Q: What does HSE06 on r2SCAN+rVV10 geometries give for a slab model of the orthorhombic Pca21 Hf₀.₅Zr₀.₅O₂ (011) surface (free-standing, 8 cation layers) (polar axis c, Hf and Zr in alternate planes, with 1 × (3 O replaced by 2 N) on each face per 37 Å² cell) (remark: not checked against measurements; includes the effect of the field from its faces' net charge)?
A: The excess energy per surface area (mean of both faces, relative to the crystal and free NH3 and H2O at 0 K) is 3.193 J/m² and the energy relative to the bulk monoclinic (P21/c) phase and free NH3 and H2O at 0 K is 1000.1 meV per cation.

Q: What does LDA on r2SCAN+rVV10 geometries give for a slab model of the orthorhombic Pca21 HfO₂ (101) surface (free-standing, 8 cation layers) (polar direction c, surface excess of 1 O per 36 Å² on each side, as peroxo species) (remark: not checked against measurements; includes the effect of the field from its faces' net charge; it may have no barrier to the lower form; only metastable)?
A: The excess energy per surface area (mean of both faces, relative to the crystal and free O2 at 0 K) is 1.992 J/m², the energy relative to the bulk monoclinic (P21/c) phase and free O2 at 0 K is 614.1 meV per cation and the energy change from the bare film (per O added as a peroxide, taking up O2, negative if favorable) is -0.487 eV.

Q: What does r2SCAN on r2SCAN+rVV10 geometries give for a slab model of the orthorhombic Pca21 ZrO₂ (001) surface (free-standing, 6 cation layers) (polar axis along c, uptake of 2 HCl per face per 27 Å² cell, face polarity as cut) (remark: not checked against measurements; the film left that phase as it relaxed, and what it became depends on the search)?
A: The excess energy per surface area (mean of both faces, relative to the crystal and free HCl at 0 K) is -0.195 J/m² and the energy relative to the bulk monoclinic (P21/c) phase and free HCl at 0 K is -4.2 meV per cation.